Calculated properties

## clean W(110), full inhibitor layer of 1,2-ethanedithiol (bound by ethanedithiol → C2H5S2* + ½ H2), 1.48 nm² cell, 3.4 molecules per nm²
r2SCAN+rVV10 results
remark: a denser layer of further products may form
average S-W distance in the surface bonds: 2.51 angstrom
average Bader partial charge of the largest surface-bound fragment of a molecule: -0.94 e
inhibitor-induced change in the dipole moment of the cell, relative to the uninhibited surface, positive if its positive end points away from the surface: 2.00 e Å